Simulation summary

r2SCAN gives Si at the Σ5 (210)[001] symmetric tilt grain boundary in bcc W (substituting for W, 1.11 solute atoms per nm²) a nearest-neighbour Si–W spacing (minimum) of 2.48 Å, a net Bader charge of the Si solute atom of -0.64 e and an extra boundary-normal displacement of the grains compared with the clean boundary (positive = expansion) of -0.03 Å.